Calculated properties

HSE06 ΔSCF on r2SCAN+rVV10 geometries predicts that an N atom (in C4H13N2Si; bonded to 2 C and Si, and to Ge of the surface) of the adsorbed product of the step SiH(NMe2)3 → SiH(NMe2)2* + NMe2* on p(2×2) asymmetric-dimer reconstruction of clean Ge(100) (adsorbed at a surface density of 0.78 × 10¹⁴ per cm²) (remark: its lab check passed, but had no case like this; the product may have lower forms) has an E$_B$(N 1s) (adsorbate-free surface E$_{vac}$ = 0, calibrated to one experimental line) of 404.42 eV.